Computed values

We ran r2SCAN+U on Cu2SiO4 in I41/amd and found that its volume per atom is 9.6 Å^3/atom.